Task: estimate the r²SCAN+rVV10 result for the reaction O-H* + Hf(NMe2)4 → O-Hf(NMe2)3* + HNMe2 (Hf(NMe2)4 = tetrakis(dimethylamido)hafnium) at a full inhibitor layer of bis(dimethylamino)dimethylsilane (bound by SiMe2(NMe2)2 + H* → SiC4H12N* + C2H7N; 0.7 per nm²) on methylated amorphous SiO2 as a model for SiOCH, with 2.8 Si–CH3 nm⁻² and 1.4 OH nm⁻² (1.45 nm² surface unit cell) (remark: not checked against measurements; one patch of a glass that a learned potential made; the slab may have a lower form; the top may be a constrained point on the way into the layer).
Answer: transition-state energy relative to the separated reactants -0.31 eV